DFT results

formula	symmetry	system	functional	result
MgPSr3	Pm-3m, no. 221	phosphorus-site selenium (Se_{P}), sublattice concentration 1/8	DFT-PBEsol	N(E) within ~0.4 eV of E_F 0.909 states/eV per atom
ordered Sn0.125Ge0.875	C2/m, no. 12	-	DFT-PBEsol	N(E) within ~0.4 eV of E_F 0.062 states/eV per atom
CuHfMgZn	F-43m, no. 216	neutral hafnium on the copper site (Hf_{Cu}), calculated in a cell of 32 atoms	r²SCAN+SOC	N(E) within ~0.4 eV of E_F 0.414 states/eV per atom
AuCNi3	R-3m, no. 166	-	DFT-PBEsol	N(E) within ~0.4 eV of E_F 0.896 states/eV per atom; degree of spin polarisation around E_F -7.71 %; highest spin moment of any atom 0.153 μB
monteponite (cadmium monoxide)	-	-	DFT-HSE06	N(E) within ~0.4 eV of E_F 0.009 states/eV per atom
Pd6PtRh	P4/mmm, no. 123	palladium-site nickel (Ni_{Pd}) (next to 8 Pd, 2 Pt and 2 Rh), sublattice concentration 1/24	DFT-r2SCAN	N(E) within ~0.4 eV of E_F 1.267 states/eV per atom; degree of spin polarisation around E_F -29.49 %; highest spin moment of any atom 1.273 μB
B2GeV5	I4/mcm, no. 140	neutral oxygen interstitial defect (O_{i}), calculated in a cell of 32 atoms	DFT-PBEsol	N(E) within ~0.4 eV of E_F 0.458 states/eV per atom
Y2Pd3RhGe4	C222	Cu substituting for Pd (4-fold site), 1 in 9	r²SCAN+SOC	N(E) within ~0.4 eV of E_F 0.478 states/eV per atom
Hf6PtIn2	P-62m	neutral Hf vacancy (13-fold site), 27-atom cell	r²SCAN+SOC	N(E) within ~0.4 eV of E_F 0.770 states/eV per atom
MnGa4	R-3m	V substituting for Ga, 1 in 24	DFT-PBEsol	N(E) within ~0.4 eV of E_F 0.435 states/eV per atom; total spin moment m_s of the cell 0.005 μB; highest spin moment of any atom 0.332 μB
Hf5Ta2C7	C2/m	neutral C vacancy (site 4 of 4), 42-atom cell	DFT-PBEsol	N(E) within ~0.4 eV of E_F 0.231 states/eV per atom
Ta3ZnC2	P63/mmc	-	r²SCAN+SOC	N(E) within ~0.4 eV of E_F 0.370 states/eV per atom
Mn5Si3-type Si3Y5	-	silicon-site sodium (Na_{Si}), 8.33% Na substitution	r²SCAN+D3(BJ)-ATM	N(E) within ~0.4 eV of E_F 0.657 states/eV per atom
MoNbW6	Cmmm, no. 65	tungsten-site hafnium (Hf_{W}) (site 2 of 3), sublattice concentration 1/24	rMS-RPBEl	N(E) within ~0.4 eV of E_F 0.428 states/eV per atom
Cu2Ti	Fd-3m, no. 227	copper-site palladium (Pd_{Cu}), sublattice concentration 1/16	DFT-PBEsol	N(E) within ~0.4 eV of E_F 1.112 states/eV per atom; degree of spin polarisation around E_F 33.76 %; total spin moment m_s of the cell 12.85 μB; highest spin moment of any atom 1.170 μB
Cu5In	P-62m	Pb substituting for In, 1 in 6	SOGGA11	N(E) within ~0.4 eV of E_F 0.307 states/eV per atom
Al4La2Pd3Pt	P-4m2, no. 115	aluminum-site gallium (Ga_{Al}) (site 2 of 3), sublattice concentration 1/16	DFT-r2SCAN	N(E) within ~0.4 eV of E_F 0.682 states/eV per atom
N6NbTi2Zr3	P3m1, no. 156	nitrogen-site carbon (C_{N}) (site 3 of 6), 16.7% C substitution	rSCAN	N(E) within ~0.4 eV of E_F 0.340 states/eV per atom
Br3HfK	P63/mmc, no. 194	-	DFT-PBEsol	N(E) within ~0.4 eV of E_F 0.376 states/eV per atom
Pd5CuGa6	C2/m	neutral Pd vacancy (site 2 of 3), 36-atom cell	DFT-r2SCAN	N(E) within ~0.4 eV of E_F 0.284 states/eV per atom
Ag5O6Pb2	P-31m, no. 162	silver-site cadmium (Cd_{Ag}) (3-fold site), sublattice concentration 1/10	DFT-HSE06	N(E) within ~0.4 eV of E_F 0.107 states/eV per atom
titanium disilicide	P3212, no. 153	titanium-site bismuth (Bi_{Ti}), sublattice concentration 1/9	DFT-HSE06	N(E) within ~0.4 eV of E_F 0.307 states/eV per atom
Al3SnSr2	R-3m, no. 166	aluminum-site thallium (Tl_{Al}), sublattice concentration 1/12	MS1	N(E) within ~0.4 eV of E_F 0.400 states/eV per atom
AuSiSr	P63/mmc, no. 194	neutral silicon vacancy (V_{Si}), calculated in a cell of 24 atoms	r²SCAN+SOC	N(E) within ~0.4 eV of E_F 0.527 states/eV per atom
Sc5PdNi4	P4/mmm	-	EV93	N(E) within ~0.4 eV of E_F 0.692 states/eV per atom
Cu3Pd	P63/mmc, no. 194	neutral nitrogen interstitial defect (N_{i}), calculated in a cell of 24 atoms	DFT-r2SCAN	N(E) within ~0.4 eV of E_F 0.318 states/eV per atom
N3NbTa2	P-6, no. 174	tantalum-site hafnium (Hf_{Ta}) (3-fold site), sublattice concentration 1/12	DFT-r2SCAN	N(E) within ~0.4 eV of E_F 0.090 states/eV per atom
P3PdSi2	Imm2, no. 44	-	LAK	N(E) within ~0.4 eV of E_F 0.129 states/eV per atom
HfNb3WC5	R3m	neutral C vacancy (site 4 of 5), 40-atom cell	DFT-PBEsol	N(E) within ~0.4 eV of E_F 0.336 states/eV per atom
CGe6	R3m, no. 160	neutral germanium vacancy (V_{Ge}) (site 2 of 12), calculated in a cell of 42 atoms	HSE12s	N(E) within ~0.4 eV of E_F 0.156 states/eV per atom
Cr4SnS8	F-43m	-	DFT-PBEsol	N(E) within ~0.4 eV of E_F 0.318 states/eV per atom; degree of spin polarisation around E_F 66.40 %; Voigt–Reuss–Hill shear modulus 23.69 GPa; VRH-averaged elastic modulus E 62.99 GPa; elastic stiffness constant C11 83.49 GPa; elastic stiffness constant C12 50.53 GPa
NbMo2ReS8	Pmm2	-	EV93	N(E) within ~0.4 eV of E_F 0.408 states/eV per atom